DFT results

vacancy-ordered double perovskite Cs2PtCl6 (Fm-3m)
functional: r2SCAN
lowest optical phonon at the zone centre (negative if imaginary): 51.75 cm⁻¹
mean electronic relative permittivity: 2.996
long-wavelength refractive index (mean over directions): 1.731
birefringence (extraordinary less ordinary index): 0.000
experiment: refractive index 1.757 (cubic I1_1, at 589 nm)

HgZnTe2 (R3m), +1% biaxial strain in the (0001) plane
functional: PBEsol
remark: without LO-TO splitting
highest zone-center phonon frequency: 172 cm-1

orthorhombic NbPb2BiO6 (Pmm2)
functional: r2SCAN
calculated smallest direct gap: 2.160 eV

tetragonal GaScY2N4 (P4mm)
functional: WC
hole mass (harmonic mean over directions): 0.354 m_e

GaB2N2P (P3m1), at 10 GPa
functional: HSE06@PBE
calculated smallest direct gap: 2.468 eV

tetragonal InNiPd (P4/nmm)
functional: SevenNet-0 (machine-learned potential)
elastic constant C11: 153.6 GPa
elastic constant C12: 139.2 GPa
elastic constant C13: 115.7 GPa
elastic constant C33: 196.4 GPa
elastic constant C44: -161.2 GPa

monoclinic Al2GaScN4 (Pm), +4.5% biaxial strain parallel to (010), zero out-of-plane strain
functional: PBEsol
mean electron effective mass: 0.28 m_e

trigonal ZnPbSeTe (P3m1)
functional: PBEsol
calculated band gap: 0.5 eV